Crystal & Symmetry & Method & Remark & Magnetic moment [μB/atom] \\
\hline
RbTmS2 & R-3m & r2SCAN+rVV10 & 4f moments left out & 0.00 \\
rhombohedral Cu3 S2 Tl1 & R-3m, #166 & DFT-HSE06 & - & 0.00 \\
rhombohedral Ca1 Co4 O5 & R-3m, #166 & r2SCAN+U & - & 0.00 \\
La2Os2I & P63/mmc & r2SCAN+rVV10 & - & 0.17 \\